Calculated properties

trigonal Al$_4$PAs$_3$ (P3m1)
functional: PBEsol
incompressibility: 76 GPa

monoclinic Ti$_9$AlGa$_5$ (Cm)
functional: PET-OMat-S (machine-learned potential)
V/N: 16.3 Å³/atom

LaPTe, (010) slab, ~8 Å thick, indexed on the ordered crystal's axes, outermost Te replaced by S
functional: HSE06
ionization energy: 4.11 eV

Mn5Si3-type Zr$_5$Si$_3$ (P6$_3$/mcm), Bi on the Zr site (8-fold site), dopant: Bi, 3.33%
functional: HISS
density of states within about 0.4 eV of the Fermi energy: 0.399 states/eV per atom

orthorhombic PdAu$_2$Al$_6$ (Immm)
functional: PET-MAD-S 1.6 (machine-learned potential)
ΔE$_f$: -0.53 eV/atom

Ta2MnAu9 (P4/mmm)
functional: r2SCAN
spin polarisation in the vicinity of the Fermi level: -4.36 %
maximum local spin moment: 4.585 Bohr magnetons

monoclinic Pt$_4$AuZn$_{10}$ (C2/m), neutral interstitial Zn, relative to the pure elements, supercell of 45 atoms
functional: r2SCAN
E$_f$: -0.58 eV

half-Heusler MgPdSb, (110) face, 15.5 Å thick layer
functional: r2SCAN
work function Φ: 4.44 eV